Q: What does r2SCAN give for ScPt$_2$ (space group I4/mmm) (remark: doubtful)?
A: The average nearest-neighbor distance is 2.770 Å.

Task: estimate the r2SCAN result for Sr$_2$YAuO$_6$ (space group Fm-3m) (on the lattice of Ba2YAuO6).
Answer: average nearest-neighbor distance 2.209 Å and ⟨d⟩ from the Sr site to its 12 NNs 2.968 Å

Task: estimate the r2SCAN result for CsMg$_2$Cd$_2$As$_3$ (space group Pmmm) (on the lattice of CsMg2Zn2As3).
Answer: average nearest-neighbor distance 2.772 Å and ⟨d⟩ from the Cd site to its 8 NNs 2.872 Å

Q: What does r2SCAN give for WMo$_2$Pt (space group Ama2) (on the lattice of TiMo2Pt)?
A: The average nearest-neighbor distance is 2.566 Å and the ⟨d⟩ from the W site to its 14 NNs is 2.901 Å.

Q: What does r2SCAN give for Pb$_3$HgS$_2$Te$_2$ (space group P3m1) (on the lattice of Cd3HgS2Te2)?
A: The average nearest-neighbor distance is 2.716 Å and the ⟨d⟩ from the Pb site to its 4 NNs is 2.851 Å.

Task: estimate the r2SCAN result for Cr3Ge (space group Pm-3n) (-3% biaxial strain in the (001) plane, other dimensions held).
Answer: average nearest-neighbor distance 2.282 Å, minimum first-shell distance around Cr 2.193 Å and longest Cr–neighbour distance in the first coordination sphere 2.761 Å

Q: What does r2SCAN give for VRuPt2 (space group P4/mmm) (on the lattice of VFePt2)?
A: The average nearest-neighbor distance is 2.710 Å and the ⟨d⟩ from the Ru site to its 12 NNs is 2.714 Å.

Q: What does HSE06 give for BeZn$_2$STe$_2$ (space group P6$_3$mc) (+3% biaxial strain in the (11-20) plane, other dimensions held)?
A: The average nearest-neighbor distance is 2.416 Å, the minimum first-shell distance around Te is 2.522 Å and the longest Te–neighbour distance in the first coordination sphere is 2.722 Å.

Q: What does r2SCAN give for wurtzite AlN (space group P63mc) (+2% uniaxial strain along [0001], other dimensions held)?
A: The average nearest-neighbor distance is 1.896 Å, the minimum first-shell distance around N is 1.896 Å and the longest N–neighbour distance in the first coordination sphere is 1.920 Å.

Task: estimate the r2SCAN result for SnGe (space group Cm) (on the lattice of AlGe).
Answer: average nearest-neighbor distance 2.684 Å and average Sn-site bond length (first coordination sphere) 2.879 Å

Q: What does r²SCAN+rVV10 give for TiSeTe (space group C2/m) (on the lattice of HfSeTe)?
A: The average nearest-neighbor distance is 2.657 Å and the ⟨d⟩ from the Ti site to its 6 NNs is 2.709 Å.

Task: estimate the HSE06 result for LuAuO$_2$ (space group P6$_3$/mmc) (on the lattice of ScAuO2) (remark: doubtful: two programs disagree under PBEsol).
Answer: average nearest-neighbor distance 2.021 Å

Task: estimate the r2SCAN result for Ga$_3$AlN$_3$P (space group R3m) (+2% biaxial strain in the (0001) plane, other dimensions held).
Answer: average nearest-neighbor distance 2.022 Å, minimum first-shell distance around Ga 2.028 Å and longest Ga–neighbour distance in the first coordination sphere 2.234 Å

Task: estimate the r²SCAN+rVV10 result for SnSiC$_3$ (space group R-3m) (on the lattice of GeSiC3).
Answer: average nearest-neighbor distance 1.708 Å and ⟨d⟩ from the Sn site to its 4 NNs 2.013 Å

Task: estimate the r2SCAN result for Y$_4$Sn$_2$N (space group I4/mmm) (on the lattice of Y4Ge2N).
Answer: average nearest-neighbor distance 2.540 Å and ⟨d⟩ from the Sn site to its 9 NNs 3.178 Å

Task: estimate the HSE06 result for Be$_2$Zn$_3$CdSe$_2$Te$_4$ (space group C2) (+2% uniaxial strain along [100], other dimensions held).
Answer: average nearest-neighbor distance 2.518 Å, minimum first-shell distance around Be 2.371 Å and longest Be–neighbour distance in the first coordination sphere 2.486 Å